The 119Sn Mössbauer spectrum of Sc3RhGa2AlSn2 [Amm2] was studied in r2SCAN, where its isomer shift against CaSnO3 or SnO2 (Sn) equals 1.74 mm/s, its quadrupole splitting (Sn) equals 1.03 mm/s, its field gradient Vzz (Sn) equals -12.2 ×10²¹ V/m² and its field gradient's asymmetry (Sn) equals 0.38.